Simulation summary

single Al adatom on 3% biaxially tensile-strained Au(111)
functional: r2SCAN+rVV10
remark: the adatom is metastable, as it's lower once it enters or rearranges the surface
energy change when the adatom swaps with a surface atom: -0.284 eV